Simulation summary

PBEsol+DMFT predicts that Fe₄CoSn₂ (space group R3̄m) has a max. long-lived d moment (PM state) of 2.145 μB and a largest instantaneous d-shell magnetic moment of 2.490 μB.
AM05 predicts that SiSe₂ (space group C222₁) has a me* of 1.36 m0.
Experimentally, LaPd3 (Pm-3m) has a band gap of 0 eV (a metal, no gap). HSE12s gives L12 LaPd3 (space group Pm-3m) a theoretical band-gap energy of 0.00 eV.
PBEsol predicts that Sc3P2Bi (space group P63/mmc) has a mean density of states in a window of roughly ±0.4 eV centred on EF of 0.403 states/eV per atom.
PBEsol gives WTeO₆ (space group Cmmm) a cell volume per atom of 14.8 Å³ per atom.
r²SCAN predicts that ordered In₀.₂₅Ga₀.₃₇₅Al₀.₃₇₅As (space group P3m1) has a formation enthalpy of -0.47 eV/atom.
PET-OMat-S (machine-learned potential) predicts that Hf₄NbCrN₆ (space group Amm2) has a formation enthalpy of -1.40 eV/atom.
PBEsol+DMFT gives Sc₄TiCd₅ (space group P4/mmm) (ε_biax = -0.5% in the (110) plane) a max. long-lived d moment (PM state) of 0.798 μB, a largest instantaneous d-shell magnetic moment of 1.909 μB and a quasiparticle mass renormalisation of 1.215.